Computed values

We ran rev-vdW-DF2 with HSE06 band edges on Ga on B's site in Al7BN8 (Cm) (an ordered alloy, with the pure elements as reservoirs) (remark: not converged with the cell's size; not checked against measurements) and found that its formation energy ΔE_f with the Fermi level at the center of the bandgap is -0.49 eV and its stable charge state q at midgap E_F is 0.00 e.